DFT results

PET-OMat corrected by r²SCAN, by classical dynamics at 300 K run on Sr2CdUO6 (P21/c, #14) finished: linear thermal expansion at 300 K in dynamics under a potential corrected by DFT = 11.4 10⁻⁶/K
PET-MAD corrected by r²SCAN, by classical dynamics at 300 K run on ZnBeSi2O6 (C2, #5), temperature: 1200 finished: linear thermal expansion at 300 K in dynamics under a potential corrected by DFT = 1.3 10⁻⁶/K
PET-OMat corrected by r²SCAN, by classical dynamics at 300 K run on CsUTaO6 (Imma), temperature: 1200 finished: linear thermal expansion at 300 K in dynamics under a potential corrected by DFT = 5.4 10⁻⁶/K
PET-OMAD corrected by PBEsol, by classical dynamics at 300 K run on CsZr2V3O12 (R-3c), temperature: 800 finished: linear thermal expansion at 300 K in dynamics under a potential corrected by DFT = -2.6 10⁻⁶/K